| Formula | Space group | Case | Theory | Heat of formation [eV per atom] |
|---|---|---|---|---|
| PdReCl6 | P-1 | - | r2SCAN+rVV10 | -0.8 |
| Rb2PdI5 | No. 12 | - | r2SCAN+rVV10 | -1.0 |
| Ge2Te3 | F222 | - | r2SCAN+rVV10 | 0.0 |
| RbCr2SbTe2 | No. 187 | - | r2SCAN+rVV10 | -0.6 |
| KTl4Te3 | No. 140 | - | r2SCAN+rVV10 | -0.5 |
| ThOBr | P4/nmm | - | r2SCAN+rVV10 | -2.8 |
| ThFe12 | No. 191 | - | r²SCAN | 0.1 |
| LaNi4Si4 | No. 63 | - | r²SCAN | -0.6 |
| RhPd8As | No. 63 | - | PBE | -0.1 |
| La2O2Te | No. 164 | NM calculation | r²SCAN | -3.2 |
| TlMnF4 | No. 15 | - | r2SCAN+U+rVV10 | -2.6 |
| Ti2SBr4 | No. 8 | - | r2SCAN+rVV10 | -1.5 |
| ThTi2Si2C | No. 51 | - | r²SCAN | -0.8 |
| MnHfTaO6 | No. 102 | - | PBE | -2.7 |
| Fe2In3Sn3O7 | R3m | - | r2SCAN+rVV10 | -1.3 |
| Pt3Sn2Bi2 | P63/mmc | - | r²SCAN | -0.4 |
| NaTa3BS4 | Pm | no spin | r²SCAN | -1.2 |
| PH2F3 | No. 1 | - | r2SCAN+D4 | -1.7 |
| S3Cl | No. 12 | - | r2SCAN+D3 | 0.0 |
| Na3BiMg2O6 | No. 12 | - | r²SCAN | -2.0 |
| Sc3As2 | No. 127 | - | r²SCAN | -1.3 |
| Co3V2O8 | No. 12 | - | r2SCAN+U | -1.8 |
| NaCl-type SrTe | - | - | HSE06 | -2.0 |
| FeBe4Zn | No. 216 | - | r²SCAN | 0.0 |